Computed values

Formula & System & Functional & Remark & net Cu loading per cycle at T = 100 °C [atoms/nm²] & net Cu loading per cycle at T = 200 °C [atoms/nm²] & net Cu loading per cycle at T = 300 °C [atoms/nm²] & net Cu loading per cycle at T = 400 °C [atoms/nm²] \\
\hline
thermal ALD of Cu on Cu(111) from [CuCl]3, then AlH3(N(CH3)3) & doses: 10 Pa for 2 s then 100 Pa for 10 s, with 5 s purges & a mean-field microkinetic model on RPBE//rev-vdW-DF2 (worse than guessing on published processes) & this model missed its lab check; growth may be false or begin too cold, as the functionals may put it too far downhill; unlimited, CVD-like growth from an endless supply of gas, off the film's composition; the co-reactant alone keeps depositing its own metal & 90 & 90 & 90 & 80 \\